Relaxed structures from a DFT study of HCO adsorbed on Ru(10-15) precovered with 1.2 dmpd per nm²

They can include metastable forms and reference structures, such as a clean host or a free molecule. Learned potentials proposed many of the starting structures, and made any amorphous part.

A slab (C15H23ORu100), relaxed in rev-vdW-DF2 with the first 50 atoms held:
139
Lattice="14.2115 0 0 -6.4626 11.9131 0 0 0 25" pbc="T T F"
Ru 7.378 0.919 6
Ru 6.086 3.301 6
Ru 4.793 5.684 6
Ru 3.501 8.067 6
Ru 2.208 10.449 6
Ru 0.273 0.148 6.134
Ru -1.02 2.53 6.134
Ru -2.312 4.913 6.134
Ru -3.605 7.296 6.134
Ru -4.897 9.678 6.134
Ru 4.793 1.058 6.803
Ru 3.501 3.441 6.803
Ru 2.208 5.824 6.803
Ru 0.916 8.206 6.803
Ru -0.377 10.589 6.803
Ru 11.899 0.287 6.937
Ru 10.607 2.67 6.937
Ru 9.314 5.053 6.937
Ru 8.022 7.435 6.937
Ru 6.729 9.818 6.937
Ru 2.208 1.198 7.607
Ru 0.916 3.581 7.607
Ru -0.377 5.963 7.607
Ru -1.669 8.346 7.607
Ru -2.962 10.729 7.607
Ru 9.314 0.427 7.741
Ru 8.022 2.81 7.741
Ru 6.729 5.192 7.741
Ru 5.437 7.575 7.741
Ru 4.144 9.957 7.741
Ru -0.377 1.338 8.411
Ru -1.669 3.72 8.411
Ru -2.962 6.103 8.411
Ru -4.254 8.485 8.411
Ru -5.547 10.868 8.411
Ru 6.729 0.567 8.544
Ru 5.437 2.949 8.544
Ru 4.144 5.332 8.544
Ru 2.852 7.714 8.544
Ru 1.559 10.097 8.544
Ru 11.25 1.477 9.214
Ru 9.957 3.86 9.214
Ru 8.665 6.242 9.214
Ru 7.372 8.625 9.214
Ru 6.08 11.008 9.214
Ru 4.144 0.706 9.348
Ru 2.852 3.089 9.348
Ru 1.559 5.471 9.348
Ru 0.267 7.854 9.348
Ru -1.026 10.237 9.348
Ru 8.665 1.618 9.991
Ru 7.375 3.991 10.024
Ru 6.087 6.387 10.014
Ru 4.791 8.77 10.018
Ru 3.492 11.149 10.014
Ru 1.564 0.851 10.118
Ru 0.271 3.229 10.119
Ru -1.021 5.612 10.117
Ru -2.312 7.998 10.121
Ru -3.601 10.377 10.121
Ru 6.076 1.758 10.812
Ru 4.781 4.148 10.772
Ru 3.496 6.516 10.773
Ru 2.2 8.896 10.795
Ru 0.909 11.289 10.808
Ru 10.605 5.734 10.948
Ru 9.298 8.123 10.939
Ru 7.997 10.519 10.939
Ru 13.173 0.996 10.957
Ru 11.893 3.366 10.957
Ru 3.473 1.874 11.621
Ru 2.182 4.267 11.628
Ru 0.874 6.647 11.617
Ru 7.986 5.874 11.714
Ru 6.688 8.247 11.719
Ru -0.395 9.039 11.655
Ru 5.404 10.642 11.725
Ru -1.693 11.425 11.65
Ru 10.618 1.081 11.761
Ru 9.282 3.542 11.763
Ru 0.879 2.017 12.344
Ru -0.4 4.409 12.331
Ru -1.679 6.797 12.323
Ru -2.966 9.178 12.323
Ru -4.285 11.569 12.317
Ru 7.967 1.241 12.533
Ru 6.646 3.648 12.473
Ru 5.416 6.019 12.455
Ru 4.1 8.399 12.464
Ru 2.787 10.712 12.484
Ru 12.594 2.203 13.14
Ru 8.71 9.387 13.14
Ru 7.423 11.738 13.118
Ru 11.295 4.596 13.154
Ru 10.052 6.963 13.159
Ru 0.296 10.947 13.237
Ru 5.455 1.404 13.272
C 9.818 2.228 13.296
Ru 4.157 3.782 13.294
Ru 2.862 6.189 13.29
Ru 1.571 8.573 13.264
H 8.974 1.758 14.022
O 10.764 2.732 14.148
C 7.713 10.146 14.956
C 10.094 5.892 15.085
H 6.823 9.529 15.121
C 4.329 2.645 15.161
H 9.095 5.465 15.226
C 2.034 6.988 15.157
H 8.183 7.619 15.226
C 9.138 8.155 15.165
H -2.157 8.636 15.248
H 3.33 2.23 15.339
C 3.415 4.94 15.308
H 5.417 7.099 15.325
C -3.9 7.306 15.285
C -5.181 9.6 15.25
H -3.135 10.391 15.293
H 7.558 11.206 15.276
C 4.572 4.061 15.39
H 2.449 4.43 15.409
H 10.906 5.229 15.432
H 6.335 5.365 15.357
H 1.131 6.399 15.354
C 3.343 6.391 15.379
H 5.141 1.962 15.492
H 1.934 8.046 15.483
H 4.203 8.342 15.641
H -4.412 11.57 15.609
H 6.661 3.661 15.688
H -1.819 6.956 15.672
C 4.467 7.291 15.84
C -2.553 7.768 15.79
C -4.109 10.525 15.779
C 5.945 4.477 15.87
H 4.632 7.177 16.926
H -2.613 8.028 16.862
H -3.977 10.377 16.866
H 5.927 4.682 16.955

A slab (C15H23ORu100), relaxed in rev-vdW-DF2 with the first 50 atoms held:
139
Lattice="14.2115 0 0 -6.4626 11.9131 0 0 0 25" pbc="T T F"
Ru 7.378 0.919 6
Ru 6.086 3.301 6
Ru 4.793 5.684 6
Ru 3.501 8.067 6
Ru 2.208 10.449 6
Ru 0.273 0.148 6.134
Ru -1.02 2.53 6.134
Ru -2.312 4.913 6.134
Ru -3.605 7.296 6.134
Ru -4.897 9.678 6.134
Ru 4.793 1.058 6.803
Ru 3.501 3.441 6.803
Ru 2.208 5.824 6.803
Ru 0.916 8.206 6.803
Ru -0.377 10.589 6.803
Ru 11.899 0.287 6.937
Ru 10.607 2.67 6.937
Ru 9.314 5.053 6.937
Ru 8.022 7.435 6.937
Ru 6.729 9.818 6.937
Ru 2.208 1.198 7.607
Ru 0.916 3.581 7.607
Ru -0.377 5.963 7.607
Ru -1.669 8.346 7.607
Ru -2.962 10.729 7.607
Ru 9.314 0.427 7.741
Ru 8.022 2.81 7.741
Ru 6.729 5.192 7.741
Ru 5.437 7.575 7.741
Ru 4.144 9.957 7.741
Ru -0.377 1.338 8.411
Ru -1.669 3.72 8.411
Ru -2.962 6.103 8.411
Ru -4.254 8.485 8.411
Ru -5.547 10.868 8.411
Ru 6.729 0.567 8.544
Ru 5.437 2.949 8.544
Ru 4.144 5.332 8.544
Ru 2.852 7.714 8.544
Ru 1.559 10.097 8.544
Ru 11.25 1.477 9.214
Ru 9.957 3.86 9.214
Ru 8.665 6.242 9.214
Ru 7.372 8.625 9.214
Ru 6.08 11.008 9.214
Ru 4.144 0.706 9.348
Ru 2.852 3.089 9.348
Ru 1.559 5.471 9.348
Ru 0.267 7.854 9.348
Ru -1.026 10.237 9.348
Ru 8.672 1.627 10.019
Ru 7.385 4.003 10.026
Ru 6.088 6.379 10.022
Ru 4.792 8.771 10.017
Ru 3.509 11.164 10.039
Ru 1.564 0.847 10.121
Ru 0.265 3.23 10.12
Ru -1.023 5.615 10.128
Ru -2.319 7.994 10.116
Ru -3.603 10.385 10.115
Ru 6.075 1.757 10.796
Ru 4.781 4.142 10.796
Ru 3.492 6.528 10.77
Ru 2.203 8.903 10.774
Ru 0.906 11.284 10.796
Ru 9.301 8.116 10.941
Ru 8.003 10.508 10.935
Ru 13.181 0.983 10.953
Ru 11.885 3.365 10.95
Ru 10.6 5.738 10.96
Ru 3.477 1.89 11.645
Ru 2.17 4.258 11.616
Ru 0.894 6.652 11.627
Ru -0.419 9.026 11.617
Ru -1.691 11.409 11.649
Ru 7.987 5.887 11.736
Ru 6.686 8.257 11.715
Ru 5.413 10.628 11.721
Ru 10.552 1.092 11.798
Ru 9.27 3.494 11.824
Ru 0.902 2.037 12.329
Ru -0.403 4.399 12.347
Ru -1.685 6.832 12.341
Ru -2.986 9.175 12.314
Ru -4.256 11.574 12.319
Ru 7.921 1.213 12.481
Ru 6.636 3.626 12.485
Ru 5.394 6.005 12.468
Ru 4.119 8.401 12.456
Ru 2.792 10.749 12.468
Ru 12.594 2.211 13.108
Ru 11.28 4.564 13.094
Ru 10.017 6.98 13.117
Ru 8.746 9.334 13.141
Ru 5.457 1.421 13.231
Ru 7.461 11.759 13.156
Ru 4.169 3.788 13.261
Ru 2.875 6.166 13.291
Ru 1.561 8.568 13.297
Ru 0.274 10.951 13.261
O 10.651 1.825 13.841
C 10.022 3.051 13.757
H 9.41 3.243 14.659
C 8.82 8.091 14.964
C 13.048 0.516 15.068
H 7.814 7.685 15.117
H 2.201 0.623 15.239
C 3.057 5.026 15.153
C 0.725 9.347 15.166
H 6.964 9.876 15.224
C 7.938 10.377 15.17
H 5.666 11.846 15.19
H 2.061 4.603 15.329
C 2.123 7.312 15.308
H 9.618 7.378 15.287
C -5.127 9.49 15.259
H 4.108 9.485 15.335
H -3.337 10.758 15.307
C -6.335 11.823 15.287
H 12.946 1.565 15.399
C 3.289 6.443 15.386
H 1.162 6.793 15.407
H 5.04 7.76 15.352
H -0.173 8.751 15.361
C 2.039 8.762 15.388
H 3.875 4.348 15.481
H 0.616 10.406 15.486
H 0.989 1.841 15.646
H -3.064 9.046 15.64
H 2.885 10.72 15.645
H 5.38 6.06 15.684
C 1.259 0.783 15.78
C 3.156 9.672 15.847
C -3.768 9.876 15.796
C 4.657 6.87 15.866
H 1.442 0.605 16.854
H 3.319 9.563 16.934
H -3.829 10.078 16.881
H 4.638 7.077 16.951

A slab (C15H23ORu100), relaxed in rev-vdW-DF2 with the first 50 atoms held:
139
Lattice="14.2115 0 0 -6.4626 11.9131 0 0 0 25" pbc="T T F"
Ru 7.378 0.919 6
Ru 6.086 3.301 6
Ru 4.793 5.684 6
Ru 3.501 8.067 6
Ru 2.208 10.449 6
Ru 0.273 0.148 6.134
Ru -1.02 2.53 6.134
Ru -2.312 4.913 6.134
Ru -3.605 7.296 6.134
Ru -4.897 9.678 6.134
Ru 4.793 1.058 6.803
Ru 3.501 3.441 6.803
Ru 2.208 5.824 6.803
Ru 0.916 8.206 6.803
Ru -0.377 10.589 6.803
Ru 11.899 0.287 6.937
Ru 10.607 2.67 6.937
Ru 9.314 5.053 6.937
Ru 8.022 7.435 6.937
Ru 6.729 9.818 6.937
Ru 2.208 1.198 7.607
Ru 0.916 3.581 7.607
Ru -0.377 5.963 7.607
Ru -1.669 8.346 7.607
Ru -2.962 10.729 7.607
Ru 9.314 0.427 7.741
Ru 8.022 2.81 7.741
Ru 6.729 5.192 7.741
Ru 5.437 7.575 7.741
Ru 4.144 9.957 7.741
Ru -0.377 1.338 8.411
Ru -1.669 3.72 8.411
Ru -2.962 6.103 8.411
Ru -4.254 8.485 8.411
Ru -5.547 10.868 8.411
Ru 6.729 0.567 8.544
Ru 5.437 2.949 8.544
Ru 4.144 5.332 8.544
Ru 2.852 7.714 8.544
Ru 1.559 10.097 8.544
Ru 11.25 1.477 9.214
Ru 9.957 3.86 9.214
Ru 8.665 6.242 9.214
Ru 7.372 8.625 9.214
Ru 6.08 11.008 9.214
Ru 4.144 0.706 9.348
Ru 2.852 3.089 9.348
Ru 1.559 5.471 9.348
Ru 0.267 7.854 9.348
Ru -1.026 10.237 9.348
Ru 8.665 1.617 9.991
Ru 7.371 3.994 10.021
Ru 6.088 6.389 10.016
Ru 4.788 8.77 10.016
Ru 3.492 11.153 10.016
Ru 1.562 0.847 10.12
Ru 0.275 3.231 10.12
Ru -1.025 5.61 10.117
Ru -2.307 7.998 10.121
Ru -3.603 10.38 10.121
Ru 6.078 1.756 10.811
Ru 4.779 4.149 10.772
Ru 3.494 6.519 10.773
Ru 2.2 8.899 10.795
Ru 0.908 11.287 10.811
Ru 13.176 0.999 10.949
Ru 9.303 8.12 10.937
Ru 7.999 10.514 10.938
Ru 11.893 3.366 10.956
Ru 10.602 5.731 10.954
Ru 3.473 1.875 11.62
Ru 2.182 4.27 11.63
Ru 0.871 6.647 11.617
Ru 7.986 5.873 11.722
Ru 6.683 8.257 11.717
Ru -0.397 9.04 11.657
Ru 5.404 10.642 11.715
Ru -1.692 11.421 11.651
Ru 10.615 1.085 11.763
Ru 9.282 3.545 11.76
Ru 0.904 2.037 12.325
Ru -0.401 4.412 12.331
Ru -1.714 6.787 12.346
Ru -2.978 9.161 12.321
Ru -4.265 11.568 12.324
Ru 7.966 1.242 12.532
Ru 6.647 3.651 12.468
Ru 5.415 6.019 12.453
Ru 4.101 8.4 12.465
Ru 2.786 10.714 12.486
Ru 11.3 4.592 13.138
Ru 10.005 6.967 13.117
Ru 8.734 9.328 13.139
Ru 12.59 2.194 13.155
Ru 0.297 10.951 13.24
Ru 7.433 11.772 13.156
Ru 5.452 1.404 13.271
C 9.81 2.241 13.295
Ru 4.158 3.791 13.298
Ru 2.862 6.194 13.291
Ru 1.571 8.575 13.26
H 8.969 1.767 14.022
O 10.741 2.776 14.148
C 8.824 8.061 14.947
C 12.96 0.436 15.069
H 7.824 7.64 15.102
C 4.431 2.691 15.177
C 2.024 6.971 15.158
H 6.93 9.801 15.189
C 7.894 10.323 15.157
H 5.595 11.737 15.165
H 2.105 0.578 15.3
C 3.458 4.959 15.312
H 6.367 5.47 15.255
H 1.133 6.362 15.347
H 5.401 7.173 15.338
H 9.634 7.362 15.275
C 9.06 9.463 15.255
H -3.383 10.759 15.314
C 7.799 11.767 15.293
H 12.829 1.471 15.431
H 3.455 2.26 15.42
C 4.643 4.117 15.372
H 2.509 4.423 15.44
C 3.347 6.409 15.38
H 5.277 2.038 15.487
H 1.895 8.027 15.482
H 6.753 3.784 15.6
H 4.151 8.381 15.649
H -3.083 9.054 15.65
H 0.877 1.789 15.705
C 1.155 0.731 15.828
C 6.018 4.581 15.795
C 4.444 7.338 15.847
C -3.803 9.871 15.802
H 1.322 0.536 16.903
H 6.033 4.803 16.877
H 4.604 7.225 16.934
H -3.874 10.072 16.886

A slab (C15H23ORu100), relaxed in rev-vdW-DF2 with the first 50 atoms held:
139
Lattice="14.2115 0 0 -6.4626 11.9131 0 0 0 25" pbc="T T F"
Ru 7.378 0.919 6
Ru 6.086 3.301 6
Ru 4.793 5.684 6
Ru 3.501 8.067 6
Ru 2.208 10.449 6
Ru 0.273 0.148 6.134
Ru -1.02 2.53 6.134
Ru -2.312 4.913 6.134
Ru -3.605 7.296 6.134
Ru -4.897 9.678 6.134
Ru 4.793 1.058 6.803
Ru 3.501 3.441 6.803
Ru 2.208 5.824 6.803
Ru 0.916 8.206 6.803
Ru -0.377 10.589 6.803
Ru 11.899 0.287 6.937
Ru 10.607 2.67 6.937
Ru 9.314 5.053 6.937
Ru 8.022 7.435 6.937
Ru 6.729 9.818 6.937
Ru 2.208 1.198 7.607
Ru 0.916 3.581 7.607
Ru -0.377 5.963 7.607
Ru -1.669 8.346 7.607
Ru -2.962 10.729 7.607
Ru 9.314 0.427 7.741
Ru 8.022 2.81 7.741
Ru 6.729 5.192 7.741
Ru 5.437 7.575 7.741
Ru 4.144 9.957 7.741
Ru -0.377 1.338 8.411
Ru -1.669 3.72 8.411
Ru -2.962 6.103 8.411
Ru -4.254 8.485 8.411
Ru -5.547 10.868 8.411
Ru 6.729 0.567 8.544
Ru 5.437 2.949 8.544
Ru 4.144 5.332 8.544
Ru 2.852 7.714 8.544
Ru 1.559 10.097 8.544
Ru 11.25 1.477 9.214
Ru 9.957 3.86 9.214
Ru 8.665 6.242 9.214
Ru 7.372 8.625 9.214
Ru 6.08 11.008 9.214
Ru 4.144 0.706 9.348
Ru 2.852 3.089 9.348
Ru 1.559 5.471 9.348
Ru 0.267 7.854 9.348
Ru -1.026 10.237 9.348
Ru 8.676 1.622 10.022
Ru 7.372 4.005 10.013
Ru 6.087 6.389 10.016
Ru 4.795 8.765 10.015
Ru 3.502 11.148 10.019
Ru 1.558 0.85 10.116
Ru 0.278 3.226 10.126
Ru -1.021 5.617 10.126
Ru -2.313 7.991 10.118
Ru -3.602 10.38 10.112
Ru 6.084 1.755 10.772
Ru 4.786 4.139 10.794
Ru 3.493 6.522 10.796
Ru 2.202 8.906 10.793
Ru 0.909 11.291 10.772
Ru 13.188 0.969 10.945
Ru 11.886 3.377 10.944
Ru 10.574 5.758 10.919
Ru 9.307 8.134 10.949
Ru 8.015 10.513 10.946
Ru 3.463 1.888 11.619
Ru -0.407 9.017 11.62
Ru -1.684 11.423 11.628
Ru 10.593 1.115 11.722
Ru 9.291 3.5 11.727
Ru 2.187 4.264 11.658
Ru 8.017 5.887 11.717
Ru 0.893 6.654 11.656
Ru 6.723 8.271 11.713
Ru 5.421 10.649 11.722
Ru 0.86 2.007 12.348
Ru -0.388 4.415 12.336
Ru -1.711 6.789 12.349
Ru -2.976 9.179 12.319
Ru -4.267 11.564 12.32
Ru 8.002 1.253 12.455
Ru 6.691 3.639 12.461
Ru 5.375 5.998 12.479
Ru 4.08 8.387 12.478
Ru 2.82 10.773 12.461
Ru 12.578 2.215 13.123
Ru 8.769 9.377 13.136
Ru 11.313 4.523 13.163
Ru 2.903 6.197 13.233
Ru 10.017 6.98 13.15
Ru 7.426 11.713 13.15
Ru 5.457 1.431 13.291
Ru 4.175 3.821 13.257
Ru 1.603 8.559 13.259
Ru 0.297 10.938 13.291
C 11.513 3.712 14.938
H 5.84 10.434 14.923
H 8.116 6.403 14.975
H 7.166 8.526 15.043
O 12.112 2.598 15.131
C 9.135 6.792 15.093
C 8.12 9.066 15.13
C 6.694 11.106 15.075
C 4.655 2.225 15.168
C 0.562 9.837 15.167
C 6.073 0.203 15.31
H 8.984 0.696 15.261
H 8.037 2.417 15.276
C 9.29 8.218 15.275
C 7.99 10.51 15.278
H 3.763 1.625 15.381
C 5.977 1.654 15.371
H -0.418 9.405 15.398
C 0.787 11.261 15.364
H 4.541 3.284 15.484
H 1.402 9.177 15.477
H -3.207 9.574 15.52
H -4.188 11.307 15.541
H -1.342 11.59 15.452
H 12.922 0.106 15.633
H 6.796 3.623 15.623
H 2.897 10.914 15.574
H 9.792 6.147 15.69
C 7.091 2.578 15.808
H 11.051 4.165 15.85
C 2.167 11.712 15.784
H 0.965 0.516 15.937
H -2.882 7.873 15.88
C -3.639 8.666 15.956
C -5.19 11.375 15.982
H 8.652 0.004 16.87
H 7.281 2.462 16.891
H -3.834 8.859 17.026
H -5.119 11.08 17.043
